Within HSE06 hybrid DFT, near-interface N_O in an a-HfO₂/a-InGa₃Zn₂O₈ stack (a-InGa₃Zn₂O₈ side, 2.3 Å from interface 1, local coordination 2 Ga + 1 In) (remark: one site in one model; a metastable level; the glass itself may hold the carrier; includes a wider rearrangement of the stack; not converged with the cell's size; its depth differs with its charge; this method missed its lab check) is found to have a vertical charge transition level above the VBM of amorphous InGa₃Zn₂O₈ (charge +3 → +4) of 0.76 eV, a relaxation energy after the vertical transition from charge +3 to +4 of 1.61 eV and a mass-weighted atomic displacement on charge capture or emission, ΔQ (+4/+3) of 5.7 amu^½ Å.
near-interface Mo_Al in an a-Al₂O₃/a-InGa₃Zn₂O₈ stack (z = 0.0 Å into a-InGa₃Zn₂O₈ (z = 0 at interface 1), bonding neighbors: 5 O) was studied in HSE06 hybrid DFT (remark: one site in one model; includes rebonding), where its vertical charge transition level above the VBM of amorphous InGa₃Zn₂O₈ (charge +3 → +2) equals 2.85 eV, its relaxation energy after the vertical transition from charge +3 to +2 equals 1.57 eV, its vertical charge transition level above the VBM of amorphous InGa₃Zn₂O₈ (charge +2 → +3) equals 0.09 eV, its relaxation energy after the vertical transition from charge +2 to +3 equals 1.19 eV and its mass-weighted atomic displacement on charge capture or emission, ΔQ (+3/+2) equals 7.1 amu^½ Å.